Calculated properties

With PBEsol, we obtain for orthorhombic Cu₂BaSe₂ in Pnma, No. 62 ((001) biaxial strain, ε = +1.5%) an electron band mass of 0.14 m_0.